First-principles data

tetragonal BaAc₂PtO₅ [P4/mbm, No. 127]
functional: r2SCAN
net spin moment: 0.00 μB per atom

monoclinic GaAl [C2/m, No. 12]
functional: r2SCAN
net spin moment: 0.00 μB per atom

defect stannite ZnGa₂Se₄
functional: r2SCAN
net spin moment: 0.00 μB per atom

PbSm3Ga5O14 [P3]
functional: r2SCAN
remark: 4f moments left out
net spin moment: 0.00 μB per atom